Computed values

We ran DFT (r2SCAN) on MnCu₄S₅ [I4̄, No. 82] (remark: doubtful: the smearing may have much effect on the result) and found that its net magnetic moment μ is 0.11 μB/atom.

When RuPtCuAl [F-43m] is calculated with rVV10 (remark: doubtful), the net magnetic moment μ is 0.19 μB/atom.

When V₂TaNbO₈ [Cmm2, No. 35] (AFM stacking of FM (110) layers) is calculated with DFT (PBEsol), the net magnetic moment μ is 0.00 μB/atom.

When Ru₄FeAl₃ [P4/mmm, No. 123] (-0.75% axial strain in the [001] direction) is calculated with DFT (r2SCAN), the net magnetic moment μ is 0.00 μB/atom.